Q: What does r2SCAN+rVV10 give for the reaction B-N + H2 → B-H + H-N of one molecule with one B-N bond in a-BN (sp²) (at one 1.51 Å bond picked for a low transition state and for a low product, with the attacked B bonded to 3 N, and the leaving N to 3 B at angles of 105° and 135° to the bond) (remark: the glass is a bond-switching model)?
A: The ΔZPE‡ relative to the separated gas molecule and glass host is 0.16 eV.

Q: What does r2SCAN+rVV10 give for the reaction Si-O + HF → Si-F + H-O of one molecule with one Si-O bond in amorphous CaMgSi2O6 (at one 1.65 Å bond picked as typical, with the attacked Si bonded to 4 O, and the leaving O to 2 Si at an angle of 121° to the bond) (remark: a learned potential made the glass; other bonds change too; rough, as the saddle's unstable mode wasn't resolved)?
A: The ΔZPE‡ relative to the separated gas molecule and glass host is 0.09 eV.

Q: What does r2SCAN+rVV10 give for the reaction O-H* + WF6 → O-WF5* + HF (first ligand exchange) on dried amorphous SiO2, with strained, exposed Si and 1.4 free OH per nm² (1.45 nm² cell) (remark: one patch of a glass that a learned potential made)?
A: The zero-point energy correction to the transition-state energy relative to the separated reactants is -0.03 eV and the ΔZPE (separated reactants → separated products) is -0.07 eV.

Q: What does r2SCAN+rVV10 give for the reaction As-Se + H2 → As-H + H-Se of one molecule with one As-Se bond in non-crystalline As₂Se₃ (at one 2.42 Å bond picked as typical, with the attacked As bonded to 3 Se, and the leaving Se to 2 As at an angle of 91° to the bond) (remark: a learned potential made the glass; the attacked bond doesn't fully break)?
A: The ΔZPE‡ relative to the separated gas molecule and glass host is 0.01 eV and the ΔE_ZPE for the reaction (starting from the free gas and the empty glass) is 0.12 eV.